crystal  case  functional  remark  result
InF₃ surface with (011̄2) orientation  ligand transfer F* + SiCl4 → Cl* + SiFCl3, which hands Cl to a top In atom (originally bonded to 6 F; already with 2 Cl in place of as many F), 1.17 nm² surface cell  transition-state theory on RPBE//r²SCAN+rVV10  r2SCAN+rVV10 missed its lab check on barriers; a higher saddle may lie on the way; the saddle covers only a later part of the step  log10 of the rate of crossing the barrier in s⁻¹ (from the gas at 1 Torr, per free site, 150 °C) -25.6; log10 of the rate of crossing the barrier in s⁻¹ (from the gas at 1 Torr, per free site, 250 °C) -20.4; log10 of the rate of crossing the barrier in s⁻¹ (from the gas at 1 Torr, per free site, 350 °C) -16.9
AlN(0001) surface with three F atoms per four surface Al atoms  surface Al atom (bonded to 3 N, and to F of the adsorbate; 1.8 Å below the adsorbate-free surface's top heavy atom) beside intact adsorbed HF, surface concentration Γ = 1.00 nm⁻²  PBEsol ΔSCF on r²SCAN+rVV10 geometries  its lab check passed, but had no case like this; the slab has an unscreened polarization field; partly dissociated, with a bond stretched by over 18%; the slab's own field lowers the top's lines by roughly 0.55 eV against the substrate's; its calibration, in a metal, may not carry over; a bond of the surface opens  core-level Al 2p3/2 binding energy (from the vacuum level of the adsorbate-free surface, calibrated to one measured line) 80.27 eV
gaseous InBr3(py)  name: tribromo(pyridine)indium  G0W0@ωB97X-D3(BJ)//ωB97X-D3(BJ)  not checked against measurements  binding energy of occupied level 14 (counted from the highest, with levels of like energy grouped) 21.9 eV; binding energy of occupied level 15 (counted from the highest, with levels of like energy grouped) 22.9 eV; binding energy of occupied level 16 (counted from the highest, with levels of like energy grouped) 23.4 eV; binding energy of occupied level 17 (counted from the highest, with levels of like energy grouped) 24.9 eV; binding energy of occupied level 18 (counted from the highest, with levels of like energy grouped) 25.1 eV; binding energy of occupied level 19 (counted from the highest, with levels of like energy grouped) 25.6 eV
a free-standing (001) film of 6 cation layers cut from antipolar orthorhombic (Pbca) Hf0.5Zr0.5O2  indexed on a 10.0 × 5.2 × 5.1 Å cell, Hf and Zr in alternate planes, bare, doped with 2 La for Hf and 1 O vacancy per 53 Å² cell, dopants in the middle layers  one-shot HSE06 on r²SCAN+rVV10 orbitals and geometries  not checked against measurements; the doped film is only metastable  solution energy (taking up hexagonal La2O3 and giving off monoclinic HfO2) 0.350 eV per La
an O vacancy near the interface of amorphous SiO2 on amorphous InGaZnO4 (model 2)  3.2 Å into the amorphous InGaZnO4 from interface 1  HISS  one site in one model; one charge is only metastable; the glass itself may hold the carrier; the defect moves or rebonds away from this site; an unsure charge correction; a lower structure may be missing; the same calculation in HSE06 missed its lab check  transition level above valence band of amorphous InGaZnO4 (+2/0) 3.64 eV
Zr-doped layered hexagonal AlN with charge-compensating cation vacancies (Zr on 6.25%, vacancies on 2.08% of cation sites), layers held flat  film constrained in plane to the (0001) net of the wurtzite phase, equibiaxial strain -3%, alloy modeled by one Al₄₄Zr₃N₄₈ SQS  r²SCAN+rVV10  not checked against measurements  lattice constant a 3.055 Å; lattice constant c 4.657 Å
clean TiN(100) surface  P atom (in C4H10O3P; bonded to 3 O and C) of reacted BuPO3H2 (split into C4H10O3P (on Ti) and H (on Ti)), surface concentration Γ = 0.56 nm⁻²  r²SCAN ΔSCF on r²SCAN+rVV10 geometries  not checked against measurements; other products may be lower; the hole is probably overscreened in this small cell  core-level P 2p3/2 binding-energy shift (relative to P bonded to 3 O and C in gaseous BuPO3H2, after adding the adsorbate-free surface's work function) -2.98 eV; final-state (screening) part of the P 2p3/2 shift (relative to P bonded to 3 O and C in gaseous BuPO3H2, after adding the adsorbate-free surface's work function) -2.08 eV
hydroxylated α-cristobalite SiO₂(101) (single silanols, 4.9 OH/nm²)  C atom (in a molecule with no bond to the surface; bonded to 4 C) of intact adsorbed dicobalt hexacarbonyl tert-butylacetylene, surface concentration Γ = 0.61 nm⁻²  r²SCAN ΔSCF on r²SCAN+rVV10 geometries  not checked against measurements  core-level C 1s binding-energy shift (relative to C bonded to 4 C in gaseous CCTBA) -0.46 eV; initial-state part of the C 1s shift (relative to C bonded to 4 C in gaseous CCTBA) 0.03 eV; final-state (screening) part of the C 1s shift (relative to C bonded to 4 C in gaseous CCTBA) -0.49 eV
amorphous ternary oxide containing indium and zinc in a mole ratio of 5 to 1  In atom (bonded to 6 O; 3.49 Å from the defect) at an O vacancy (charge 0; the missing O was bonded to 3 In and 1 Zn; nearest metals In at 2.0 Å, In at 2.2 Å, In at 2.5 Å, Zn at 3.3 Å and In at 3.5 Å)  LAK on r²SCAN geometries  such values missed their lab check, which had only other elements; a learned potential made the glass; it may ionize in a larger cell  quadrupole coupling C_Q of ¹¹⁵In 284 MHz
CH₃OH* → CH₃* + OH* on C₂H₅/Ru(0001) (C₂H₅ precoverage = 5.9 nm⁻²)  surface cell area 1.02 nm²  RPBE//rev-vdW-DF2  the program warned about an electronic state; a lower path, on which other bonds change too, may exist; it binds differently on the clean surface  energy of the transition state less that on the clean surface, both relative to the gas 1.28 eV
HCHO adsorbed on Mo(110) precovered with 1.1 PhMe per nm²  1.75 nm² cell  optB88-vdW//rev-vdW-DF2  the same calculation in rev-vdW-DF2 missed its lab check on clean surfaces; the clean surface's cell may differ in width  change in adsorption energy from the clean surface (positive if weaker) -0.01 eV
bulk CdTe (F-43m) in which 1.56% of the tellurium sites are occupied by antimony (impurity density 2.3×10²⁰ cm⁻³)  non-SOC calculation, ordered array of charge-neutral dopants, undoped r2SCAN+rVV10 cell parameters  LAK on r²SCAN geometries  not checked against measurements; its carriers are neither clearly free nor bound  band velocity relative to the undoped band's (corrected for the array's band folding, valence band, at the level that one hole per dopant would reach) 0.81; spectral weight kept by the unfolded band (valence band, at the level that one hole per dopant would reach) 57 %; share of the band on Sb (valence band, at the level that one hole per dopant would reach) 18 %; share of the band on the replaced atom before doping (valence band, at the level that one hole per dopant would reach) 1.3 %